Task: estimate the DFT-PBEsol result for InAl$_2$PAs$_2$ (space group I$\bar{4}$m2) (pressure: 1 GPa).
Answer: lowest optical phonon at the zone centre (negative if imaginary) 60.71 cm⁻¹, mean lattice thermal conductivity at 300 K 16.67 W/(m K), lattice thermal conductivity across the c axis at 300 K 19.45 W/(m K) and mean lattice thermal conductivity at 300 K with a single isotope of each element 16.70 W/(m K)

Task: estimate the DFT-r2SCAN result for Cs4OBrI (space group No. 107).
Answer: lowest optical phonon at the zone centre (negative if imaginary) 19.27 cm⁻¹

Q: What does DFT-HSE06 give for ordered Cd$_{0.8}$Zn$_{0.2}$Se (space group I$\bar{4}$m2)?
A: The lowest optical phonon at the zone centre (negative if imaginary) is 37.02 cm⁻¹.

Task: estimate the DFT-PBEsol result for ZnAg$_3$ (space group Pm$\bar{3}$m).
Answer: lowest optical phonon at the zone centre (negative if imaginary) 105.5 cm⁻¹

Task: estimate the SevenNet-l3i5 (machine-learned potential) result for Y$_2$ZrNiCu$_2$Al$_3$ (space group Amm2).
Answer: lowest optical phonon at the zone centre (negative if imaginary) 101.0 cm⁻¹

Task: estimate the DFT-PBEsol result for BaCaAg$_2$Sn$_2$ (space group Imm2) (-2.25% equibiaxial strain in (100)).
Answer: lowest optical phonon at the zone centre (negative if imaginary) 57.96 cm⁻¹

Q: What does DFT-HSE06 give for Zn$_2$Cd$_3$SSe$_4$ (space group Imm2) (-0.75% equibiaxial strain in (001))?
A: The lowest optical phonon at the zone centre (negative if imaginary) is 38.67 cm⁻¹.

Q: What does MACE-MPA-0 (machine-learned potential) give for VMoF$_6$ (space group R$\bar{3}$) (under uniaxial strain of +1.5% in the [11$\bar{2}$0] direction)?
A: The lowest optical phonon at the zone centre (negative if imaginary) is 108.1 cm⁻¹.

Task: estimate the DFT-HSE06 result for CaVO2H (space group P4/mmm) (remark: not the ground state; doubtful).
Answer: lowest optical phonon at the zone centre (negative if imaginary) 163.3 cm⁻¹

Q: What does DFT-PBEsol give for Li$_2$AgSn (space group F$\bar{4}$3m)?
A: The lowest optical phonon at the zone centre (negative if imaginary) is 127.0 cm⁻¹, the electron-phonon coupling constant λ is 0.338 and the electrons' mean free path at 300 K is 14.63 nm.

Q: What does DFT-PBEsol give for CdHgZn$_2$S$_4$ (space group Cm) (under uniaxial strain of +0.75% in the [010] direction)?
A: The lowest optical phonon at the zone centre (negative if imaginary) is 29.54 cm⁻¹.

Q: What does DFT-PBEsol give for Ga3As2Sb (space group P31m)?
A: The lowest optical phonon at the zone centre (negative if imaginary) is 46.86 cm⁻¹, the mean lattice thermal conductivity at 300 K is 16.77 W/(m K), the lattice thermal conductivity across the c axis at 300 K is 16.84 W/(m K), the lattice thermal conductivity along the c axis at 300 K is 16.62 W/(m K) and the mean lattice thermal conductivity at 300 K with a single isotope of each element is 17.03 W/(m K).

Q: What does PET-OMat-S (machine-learned potential) give for In5As3SO2 (space group Pmm2) (+1.6% uniaxial strain along [100], other dimensions held)?
A: The lowest optical phonon at the zone centre (negative if imaginary) is 22.68 cm⁻¹.

Q: What does DFT-PBEsol give for K$_5$AuO$_2$Se (space group P4/mmm)?
A: The lowest optical phonon at the zone centre (negative if imaginary) is 57.02 cm⁻¹, the mean electronic relative permittivity is 3.252 and the long-wavelength refractive index (mean over directions) is 1.803.

Q: What does DFT-PBEsol give for Y2H2O2SeS (space group Pm)?
A: The lowest optical phonon at the zone centre (negative if imaginary) is 40.62 cm⁻¹, the mean electronic relative permittivity is 4.616 and the long-wavelength refractive index (mean over directions) is 2.148.

Q: What does DFT (LDA) give for MgNiCuZn (space group F$\bar{4}$3m) (pressure: 2.5 GPa)?
A: The lowest optical phonon at the zone centre (negative if imaginary) is 165.9 cm⁻¹.

Task: estimate the HSEsol result for SnZrI6 (space group R-3).
Answer: lowest optical phonon at the zone centre (negative if imaginary) 29.24 cm⁻¹

Task: estimate the SevenNet-0 (machine-learned potential) result for MgBe$_2$ZnS$_4$ (space group P$\bar{4}$2m) (+2% equibiaxial strain in (001)).
Answer: lowest optical phonon at the zone centre (negative if imaginary) 109.2 cm⁻¹

Q: What does DFT-PBEsol give for SnB2TiO6 (space group R-3) (-0.8% biaxial strain in the (11-20) plane)?
A: The lowest optical phonon at the zone centre (negative if imaginary) is 35.99 cm⁻¹, the mean electronic relative permittivity is 5.984 and the long-wavelength refractive index (mean over directions) is 2.446.

Q: What does DFT-HSE06 give for Sr$_2$CaPbTe$_4$ (space group P2/m) (uniaxial strain ∥ [001]: +1.5%, transverse dimensions constant)?
A: The lowest optical phonon at the zone centre (negative if imaginary) is 40.99 cm⁻¹.

Q: What does MACE-MPA-0 (machine-learned potential) give for TiPt$_4$Al$_3$ (space group I4/mmm)?
A: The lowest optical phonon at the zone centre (negative if imaginary) is -44.59 cm⁻¹.

Q: What does DFT-r2SCAN give for Ba$_3$Lu$_2$O$_7$ (space group I4/mmm) (under biaxial strain of +2% in the (110) plane, other dimensions fixed)?
A: The lowest optical phonon at the zone centre (negative if imaginary) is 43.38 cm⁻¹.

Task: estimate the DFT-HSE06 result for Y$_2$BiO$_2$ (space group I4/mmm) (uniaxial strain ∥ [100]: +4.5%, transverse dimensions constant).
Answer: lowest optical phonon at the zone centre (negative if imaginary) 47.89 cm⁻¹

Q: What does MACE-MPA-0 (machine-learned potential) give for W (space group Pm-3n) (-2.4% biaxial strain in the (110) plane)?
A: The lowest optical phonon at the zone centre (negative if imaginary) is 86.83 cm⁻¹.